crystal, symmetry, theory, result
TiTa3N4, Pm-3m, r2SCAN, E_form -1.24 eV/atom
LiGaWMo2O8, Cm, "Meep, on r²SCAN with the gap of HSE06", metalens zone efficiency at 633 nm 70 %
Sr2AlWO6, Fm-3m, r²SCAN+rVV10, "plasma frequency ωp along a 2.19 eV; ħω_p,b 2.19 eV; c-axis plasma energy ħω_p 2.19 eV; plasma frequency maximized over polarization directions 2.19 eV"
OsSb3, Im-3, PBEsol, E_form 0.06 eV/atom